r2SCAN+rVV10 with PBEsol's Born charges and ε∞ predicts that anatase TiO2 with 3 Sc for Ti and 1 interstitial Sc in 16 formula units (lowest arrangement found, stress-free, space group P1, the ideal anatase cell's axes a ≤ b, single domain at 0 K and fixed strain) (remark: this method missed its lab check; seems to include a switch that may be irreversible; the cell is polar, so this may be a frozen ferroelectric's response) has an a-axis relative permittivity between −1 and +1 MV/cm of 83.7, a P(1 MV/cm) − P(0) along a in the stiffer sense of 5.57 μC/cm2, a Wst (1 MV/cm, E ∥ a, stiffer sense) of 2.64 J/cm³, a field-induced polarization along a at 1 MV/cm (softer sense) of 9.07 μC/cm2 and a volumetric energy density on charging to 1 MV cm⁻¹ in the dielectrically softer sense along a of 2.64 J/cm³.
r2SCAN+rVV10 gives Ge:Hf0.5Zr0.5O2 in the antipolar Pbca phase, 3.12 cation% Ge (zero pressure, one Zr16Hf15GeO64 SQS) (remark: not checked against measurements) a shortest edge length of the pseudo-cubic unit cell of 5.008 angstrom, an intermediate pseudocubic lattice parameter of 5.058 angstrom and a pseudocubic long-axis length of 5.226 angstrom.